Computed values

According to r²SCAN, CaAg2Ge2 (I4/mmm) (+4.5% biaxial strain in the (001) plane) has a strain perpendicular to the (001) plane of -4.281 %.
At the SevenNet-0 (machine-learned potential) level, InSeO3H (P-1) shows a G_VRH of 19.56 GPa, a Hill Young's modulus E_H of 48.86 GPa, a Poisson's ratio (Voigt–Reuss–Hill average) of 0.249, a longitudinal sound velocity v_l (polycrystalline) of 3.554 km/s, a transverse elastic wave velocity in the polycrystal of 2.054 km/s and a Θ_D (elastic) of 278.4 K.
At the SevenNet-0 (machine-learned potential) level, Cs2USe4 (I4/mmm) shows a G_VRH of 6.12 GPa, a Hill Young's modulus E_H of 16.86 GPa, an elastic tensor component C11 of 60.75 GPa, an elastic tensor component C12 of 10.37 GPa, an elastic tensor component C13 of 10.63 GPa and an elastic tensor component C33 of 31.35 GPa.
At the GAM level, monoclinic LaY2Co4Ga2 (C2/m, no. 12) shows a magnetic moment per atom of 0.47 μB/atom.